First-principles data

With r²SCAN, of the electrons alone, at long wavelengths, we obtain for zirconium nitride bromide (ZrNBr) in R-3m a linear birefringence of 0.359 and a refractive index of 2.356.